Simulation summary

Compound & Case & Method & Remark & Oxygen-17 quadrupolar coupling C_Q [MHz] & Quadrupolar asymmetry \\
\hline
amorphous Ga-Zn-O with Ga:Zn = 2:1 & O atom (bonded to 1 Ga and 2 Zn; 2.92 Å from the defect) at an O vacancy holding one H (charge -1; as H on metal; the missing O was bonded to 3 Ga; nearest metals Ga at 1.2 Å, Ga at 1.8 Å, Ga at 2.8 Å, Ga at 2.9 Å and Zn at 3.5 Å) & r2SCAN & such values missed their lab check; a learned potential made the glass; metals trap two of the electrons & 4.38 & 0.74 \\